Ti2Ni-type Hf<sub>2</sub>Co, (110) facet, no spin by r²SCAN -> surface formation energy 2.04 J/m2
Rb2CdSnO4 [I-4] by r²SCAN -> volume per atom 19.4 Å3/atom